DFT results

| Formula | Symmetry | Functional | E_surf [J m-2] |
|---|---|---|---|
| Fe13Ge3 (210) surface | Pm-3m, No. 221 | r²SCAN | 2.02 |